DFT results

## iPrOH adsorbed on Co(0001), with a full layer of H in fcc hollows, molecular adsorption, coverage 1.19 nm⁻²
r2SCAN+rVV10 results
shortest nonbonded distance from adsorbate O to surface Co: 3.22 Å